First-principles data

Task: estimate the vdW-DF-cx result for a (10-10) slab of Au2CuSn3 [P-3m1] (11.1 Å slab) (remark: doubtful: it includes the strain energy of another functional's geometry).
Answer: surface energy γ 1.06 J/m²

Task: estimate the PBE result for a (11-20) slab of GaAlP2 [R3m] (5.8 Å slab).
Answer: surface energy γ 0.87 J/m²

Q: What does PET-OMAD-S (machine-learned potential) give for the (100) surface of ZrTiSi2 [Pmn21] (7.5 Å film)?
A: The surface energy γ is 2.04 J/m².

Task: estimate the PET-MAD-S 1.6 (machine-learned potential) result for a (10-10) slab of hexagonal Pd2Ge (5.8 Å slab).
Answer: surface energy γ 1.41 J/m²

Q: What does PBE give for a (001) slab of rock-salt ZrN (20.5 Å slab) (remark: doubtful: it includes the strain energy of another functional's geometry)?
A: The surface energy γ is 1.34 J/m².

Task: estimate the PET-OMat-S (machine-learned potential) result for the (0001) surface of C40 NbSi2 [P6422] (4.4 Å film) (remark: doubtful).
Answer: surface energy γ 1.90 J/m²

Task: estimate the PBE result for a (100) slab of In5P2As2Sb [I-4m2] (8.6 Å slab) (remark: doubtful: it includes the strain energy of another functional's geometry).
Answer: surface energy γ 0.47 J/m²

Task: estimate the vdW-DF-cx result for a (110) slab of Ge2N2O [Cmc2_1] (9.8 Å slab) (remark: doubtful: it includes the strain energy of another functional's geometry).
Answer: surface energy γ 1.44 J/m²